Computed values

Formula, Symmetry, Case, Method, Remark, Surface energy σ [J/m2]
ordered TiGe0.25Si1.75, P-1, (010) face, r2SCAN+rVV10, -, 1.84
Nb4CoSi, P4/mcc, "(211) face, NM calculation", r2SCAN, -, 2.53
Zr2ZnAl3, R-3m, (02-21) face, r2SCAN, -, 1.85
CsK2, P63/mmc, (10-12) surface, r2SCAN+rVV10, -, 0.13
HfZr3O, R-3, (11-20) face, r2SCAN, -, 1.97
Nb6RuZn, Pm-3, (100) face, r2SCAN, -, 2.50
YPd2Sn, Fm-3m, (111) surface, PBEsol, -, 1.35
KZrS2, R-3m, (0001) face, r2SCAN+rVV10, -, 0.66
Pb24O23S, Amm2, (010) face, r2SCAN+rVV10, -, 0.79
Co2NbGa, P4/mmm, (100) face, r2SCAN+rVV10, -, 2.33
Y3Pd4Ga7, C2/m, (001) face, r2SCAN+rVV10, -, 1.38
InSb2Se, P4/mmm, (211) face, r2SCAN+rVV10, -, 0.42
CaSc2Au3, P4/mmm, (110) face, r2SCAN, -, 1.04
Ti2AlSb3, P-4m2, (111) face, r2SCAN, -, 0.96
La6GaSi2, P-62m, (11-20) face, r2SCAN+rVV10, -, 1.03
Zr2Zn2In, P4/mbm, (201) surface, r2SCAN, -, 1.58
GaAsSe, Pnma, (001) face, r2SCAN+rVV10, -, 0.16
Hf3NiC, Cmcm, "(011) face, NM calculation", r2SCAN, -, 2.11
PtBrCl, R-3m, (10-11) face, r2SCAN+rVV10, -, 0.14
ThIr2O6, P-31m, (2-1-11) face, r2SCAN, -, 1.32
K6BeO4, P63mc, (10-11) face, r2SCAN+rVV10, perhaps lowered by a distortion, 0.43
Mg3RhSn, Cmcm, (132) surface, r2SCAN, -, 1.01
YVO3, Pnma, (100) surface, r2SCAN+rVV10, -, 1.74
Ta5W2, R-3m, (0001) face, r2SCAN+rVV10, -, 3.43